Calculated properties

- the reaction Co(iPr-dad)2* → Co(CH3CH(CH3)NCHCNCH(CH3)CH3)(iPr-dad)* + H* on Co/Si-terminated CoSi(100) precovered with 2.6 CH3 per nm², 1.56 nm² cell, iPr-dad: 1,4-diisopropyl-1,4-diazabutadiene: harmonic transition-state theory on optB88-vdW//rev-vdW-DF2 (remark: the same calculation in rev-vdW-DF2 missed its lab check on clean surfaces' barriers; any barrier to entering the layer is left out; may be too fast, as any rise to the separated fragments isn't counted) base-10 logarithm of the reaction probability per incident gas molecule at 300 °C, if not blocked by the layer 0.0
- SiH3N(CH3)2(ads) → N(CH3)2(ads) + SiH3(ads) on Si-terminated MoSi2(112) (tetragonal phase) precovered with 6.5×10¹⁴ Br atoms/cm², in-plane cell area 1.24 nm²: harmonic transition-state theory on r²SCAN+rVV10//rev-vdW-DF2 (remark: the same calculation in rev-vdW-DF2 missed its lab check on clean surfaces' barriers; the layer has a lower arrangement that the search missed; the barrier may be too high, as the path starts above the reactants' lowest state; the surface itself rearranges; may be too fast, as any rise to the separated fragments isn't counted) base-10 logarithm of the reaction probability per incident gas molecule at 300 °C, if not blocked by the layer -19.2
- elementary step CH3CH2I* → C2H5* + I* on O-covered Mo(110) with 10.7 preadsorbed O atoms per nm², in-plane cell area 1.12 nm²: harmonic transition-state theory on RPBE//rev-vdW-DF2 (remark: the layer has a lower arrangement that the search missed; the barrier may be too high, as the path starts above the reactants' lowest state; the layer rearranges into a higher form than its reference, and a lower one may exist; any barrier to entering the layer is left out) base-10 logarithm of the reaction probability per incident gas molecule at 300 °C, if not blocked by the layer -11.7
- SiH3Cl(ads) → SiH2Cl(ads) + H(ads) on C54 TiSi2(111) (Si termination, N(CH3)2 precoverage 3.7 nm⁻²), in-plane cell area 1.36 nm²: harmonic transition-state theory on rev-vdW-DF2 (remark: this method missed its lab check on clean surfaces' barriers; any barrier to entering the layer is left out; no saddle, as the path falls straight to the products) base-10 logarithm of the reaction probability per incident gas molecule at 300 °C, if not blocked by the layer -2.6
- elementary step Si2H6* → SiH3SiH2* + H* on Si-covered Ru(10-15) with 5.9 preadsorbed Si atoms per nm², in-plane cell area 1.35 nm²: harmonic transition-state theory on optB88-vdW//rev-vdW-DF2 (remark: the same calculation in rev-vdW-DF2 missed its lab check on clean surfaces' barriers) log10 of the reactive sticking probability at 300 °C 0.0
- the reaction HCOOH* → COOH* + H* on Rh(111) precovered with 1.3 acac per nm², 1.57 nm² cell, acac: acetylacetonate: harmonic transition-state theory on RPBE//rev-vdW-DF2 (remark: any barrier to entering the layer is left out) base-10 logarithm of the reaction probability per incident gas molecule at 300 °C, if not blocked by the layer -10.0
- the reaction SiH2I2* → SiH2I* + I* on Si-terminated NbSi2(10-12) precovered with 7.8 CH3O per nm², 1.53 nm² cell: harmonic transition-state theory on RPBE//rev-vdW-DF2 (remark: the saddle has no imaginary mode on a rigid slab; the surface itself rearranges; the layer rearranges into a higher form than its reference, and a lower one may exist; any barrier to entering the layer is left out) base-10 logarithm of the reaction probability per incident gas molecule at 300 °C, if not blocked by the layer -51.0
- reaction Ir(C2H4)2(Cp)* → Ir(C2H4)(Cp)* + C2H4* on Ir(211) precovered with 4.4 CO per nm², in-plane cell area 1.82 nm²: harmonic transition-state theory on r²SCAN+rVV10//rev-vdW-DF2 (remark: the same calculation in rev-vdW-DF2 missed its lab check on clean surfaces' barriers; the barrier may be far too high, as the path may not begin at the reactant's lowest pose; any barrier to entering the layer is left out) base-10 logarithm of the reaction probability per incident gas molecule at 300 °C, if not blocked by the layer 0.0